Computed values

compound  symmetry  case  method  remark  result
second transition state in the aqueous cleavage of the Si-N bond of SiF-NH at a corner of the cage Si4(NH)6, whose other corners bear H (a cluster model of silicon nitride) by H3PO4  -  3 further explicit waters, etchant at 1 mol/L, associative path; at this point: Si-N breaks  B3LYP-D4/C-PCM  -  Si–N distance to the leaving group 2.338 angstrom; imaginary-mode frequency νi (magnitude) 95 1/cm
MoP  P-6m2  free-standing 0.8 nm thick (0001) film, 5 atomic layers, both faces Mo-terminated, with 5.5 Cl atoms/nm² adsorbed in an ordered layer on the top face  DFT-r2SCAN  -  adsorbate height h_Cl measured from the film's topmost atom 1.80 angstrom; d_min(Cl_ads–Mo) 2.50 angstrom
a-InGaZnO4 cooled at a rate of 3 × 10¹² K/s  -  O atom (bonded to 2 In and 1 Zn at 1.91 to 2.09 Å), defect-free, quenched sample 7  HSE06 on r2SCAN geometries  such values missed their lab check; a learned potential made the glass  ¹⁷O quadrupolar coupling constant C_Q 5.63 MHz
dissociation of adsorbed MoO(OH)I2 into adsorbed MoO2I2 and H on Mo(111)  -  -  r2SCAN+rVV10//rev-vdW-DF2  the same calculation in rev-vdW-DF2 missed its lab check; the barrier may be far too high, as the path may not begin at the reactant's lowest pose  energy barrier for the surface reaction from the adsorbed initial state 2.00 eV
monoclinic ZrO2  P21/c  N on O's site, in its lowest form at each charge  DD-r2SCAN  not checked against measurements  defect relaxation volume in charge state -1 at EF = E_VBM 3.5 Å³; ΔV_rel (q = -1, EF = EC) 3.2 Å³; gradient of formation energy against tensile biaxial strain, (001) plane, charge -1, p-type limit (EF at VBM) -65 meV/%; first derivative of the defect formation energy with respect to tensile strain, [100] uniaxial stress, q = -1, Fermi level pinned at the top of the valence band -61 meV/%
a 6-atom Pd cluster on bare α-Al2O3(0001)  -  lowest form found, unreacted with the surface  DFT-PBEsol  the same calculation in r2SCAN+rVV10 missed its lab check  cluster binding energy per atom vs. separated adatoms on the surface (positive = bound) 1.21 eV; energy to remove one atom from the cluster as an isolated adatom 1.76 eV; excess energy per atom relative to the bulk metal 1.53 eV; average binding energy per atom of the supported cluster, free-atom reference (positive = bound) 2.92 eV; reaction energy for dissociation into adsorbed fragments of 4 and 2 atoms 2.11 eV; reaction energy for dissociation into adsorbed fragments of 3 and 3 atoms 2.89 eV
RuAl  Pm-3m  dissolved Fe, rich limits set by the pure elements or spontaneous vacancies, ignoring other compounds  optB86b-vdW on r2SCAN geometries  the same calculation in r2SCAN missed its lab check; this route is in doubt  equilibrium Ea for Ru-vacancy-assisted diffusion from the ground-state site, Ru-rich 4.39 eV; activation energy for Al-vacancy-mediated diffusion at equilibrium under Ru-rich conditions, referenced to the most stable site 6.24 eV; activation energy for Ru-vacancy-mediated diffusion at equilibrium under Al-rich conditions, referenced to the most stable site 2.64 eV; equilibrium Ea for Al-vacancy-assisted diffusion from the ground-state site, Al-rich 9.51 eV
Heusler AgAuZn2  -  r2SCAN structure  DFT-HSE06  -  ballistic conductance per unit area across the (001) plane 0.886 ×10¹⁵ S/m²; ballistic conductance per unit area across the (110) plane 0.866 ×10¹⁵ S/m²; ballistic conductance per unit area across the (111) plane 0.899 ×10¹⁵ S/m²
cation-codoped polar orthorhombic ZrO2 containing Lu (12.5% of cation sites) and Ta (12.5% of cation sites)  -  stress-free, one quasi-random Zr24Lu4Ta4O64 cell, uniform polarization reversal through the tetragonal structure  HSE06 on r2SCAN+rVV10 geometries  not checked against measurements  polarization reversal barrier 36.8 meV per formula unit
the reaction CHCCHC* → 2 CHC* on Ru(10-11)  -  -  rev-vdW-DF2  -  breaking C–C bond length in the transition state 2.36 angstrom; ν_imag of the transition state (magnitude, slab frozen) 92 1/cm; net QTAIM charge on the adsorbate in the transition state -1.25 e; ZPE correction to the forward barrier -0.10 eV
beta-Si3N4  -  O_N center, on the N site with 3 Si neighbours at a mean 1.73 Å, net spin 1 μB at charge 0 and 0 μB at charge -1  r2SCAN + one-dimensional multiphonon theory with HSE06 coupling  one charge is never the lowest (negative U); such values missed their lab check badly, and real capture can be far faster  direct nonradiative multiphonon electron capture cross section at T = 300 K, initial charge state 0 9e-17 cm²
gas-phase reaction P(OiPr)3 → P(OiPr)2 + OiPr  -  -  r2SCAN-D4//PBE0-D3(BJ)  not checked against measurements  bond strength as the dissociation enthalpy at T = 298 K 364.0 kJ mol⁻¹